{"formula": "Ni2CuAl4", "sg": "R-3m", "case": "(11-20) surface, 10.1 Å film", "xc": "rMS-RPBEl", "E_vac − EF [eV]": 4.54}
{"formula": "Hf6ZnSn2 intermetallic", "sg": "P-62m", "case": "(10-10) surface plane, thickness t = 19.8 Å", "xc": "DFT-r2SCAN", "E_vac − EF [eV]": 4.06}
{"formula": "Ti2PtAgAl2 intermetallic", "sg": "P-6m2", "case": "(11-20) surface plane, thickness t = 4.4 Å", "xc": "DFT-HSE06", "E_vac − EF [eV]": 4.52}
{"formula": "Hf3SiC", "sg": "Cmcm", "case": "(110) surface plane, thickness t = 9.7 Å", "xc": "rev-vdW-DF2", "E_vac − EF [eV]": 3.69}
{"formula": "CuO2", "sg": "R-3m", "case": "sheet, 4 layers", "xc": "r²SCAN+D3(BJ)", "E_vac − EF [eV]": 7.85}
{"formula": "titanium vanadium selenide TiV2Se6", "sg": "C2/m", "case": "2D form, 1-layer slab", "xc": "DFT (LDA)", "E_vac − EF [eV]": 5.42}
{"formula": "Co7Ga3 intermetallic", "sg": "C2/m", "case": "(010) surface plane, thickness t = 8.1 Å", "xc": "DFT-HSE06", "remark": "doubtful: the cells may be in different spin or electronic states, so their differences needn't come from the stated change", "E_vac − EF [eV]": 4.45}
{"formula": "MgGaAs", "sg": "C2", "case": "(001) surface, 15.0 Å film", "xc": "WC", "remark": "doubtful: the cell's symmetry or starting geometry may have kept it from a lower structure", "E_vac − EF [eV]": 3.18}
{"formula": "titanium nickel silicide Ti2Ni3Si4", "sg": "Cmce", "case": "(110) surface plane, thickness t = 7.0 Å", "xc": "BEEF-vdW", "E_vac − EF [eV]": 4.79}
{"formula": "zirconium rhodium antimonide ZrRh8Sb2", "sg": "Immm", "case": "(001) surface plane, thickness t = 6.1 Å", "xc": "r²SCAN+SOC", "E_vac − EF [eV]": 4.76}
{"formula": "Pd5Au2Zn2 intermetallic", "sg": "C2/m", "case": "(100) surface plane, thickness t = 11.2 Å", "xc": "DFT-r2SCAN", "E_vac − EF [eV]": 4.76}
{"formula": "titanium trialuminide", "case": "(111)-cut slab, about 9 Å thick, with platinum in place of the outermost aluminum", "xc": "v2-sregTM", "E_vac − EF [eV]": 4.43}
{"formula": "hafnium titanium vanadium nitride HfTiV2N4", "sg": "R3m", "case": "(11-20) surface plane, thickness t = 7.5 Å", "xc": "DFT-r2SCAN", "E_vac − EF [eV]": 3.33}
{"formula": "WSi2C3", "sg": "Imm2", "case": "(010) surface plane, thickness t = 19.1 Å", "xc": "HISS", "E_vac − EF [eV]": 5.48}
{"formula": "Fe2PtPd intermetallic", "sg": "P4/mmm", "case": "(110) surface plane, thickness t = 5.7 Å", "xc": "HISS", "remark": "doubtful: the run may have ended in a false, metastable or unconverged electronic or spin state", "E_vac − EF [eV]": 4.61}
{"formula": "barium ruthenium iridium arsenide BaRuIrAs2", "case": "(100)-cut slab, about 8 Å thick, with copper in place of the outermost ruthenium", "xc": "HSEsol", "E_vac − EF [eV]": 3.62}
{"formula": "Pt3Ag intermetallic", "sg": "R-3m", "case": "(11-20) surface plane, thickness t = 4.1 Å", "xc": "HISS", "E_vac − EF [eV]": 4.79}
{"formula": "V4Al3 intermetallic", "sg": "I4/mmm", "case": "(100) surface plane, thickness t = 6.2 Å", "xc": "DFT-r2SCAN", "E_vac − EF [eV]": 3.52}
{"formula": "Pd2AgCu3 intermetallic", "case": "(101)-cut slab, approx. thickness: 8 Å, orientation: {310} (parent cubic basis), substitution: Li for outermost Cu", "xc": "DFT-HSE06", "E_vac − EF [eV]": 3.57}
{"formula": "Ta2MoFe intermetallic", "sg": "Fm-3m", "case": "(110) surface plane, thickness t = 4.4 Å", "xc": "DFT (LDA)", "E_vac − EF [eV]": 4.63}
{"formula": "Ti3MoRu2 intermetallic", "sg": "P4/mmm", "case": "(110) surface plane, thickness t = 8.7 Å", "xc": "DFT-r2SCAN", "E_vac − EF [eV]": 4.47}
{"formula": "strontium gold arsenide SrAuAs", "sg": "I41md", "case": "(100) surface plane, thickness t = 8.8 Å", "xc": "DFT-PBEsol", "E_vac − EF [eV]": 3.18}
{"formula": "NpOI", "sg": "P4/nmm", "case": "2D form, N = 3 layers", "xc": "rVV10+SOC", "remark": "doubtful", "E_vac − EF [eV]": 3.83}
{"formula": "palladium platinum germanide PdPtGe", "sg": "P63mc", "case": "(10-10) surface plane, thickness t = 7.1 Å", "xc": "DFT-HSE06", "E_vac − EF [eV]": 4.51}